Nd2GdAuO6 (P-1) by HSE06 (remark: 4f levels left out) => calculated VBM–CBM gap 3.4 eV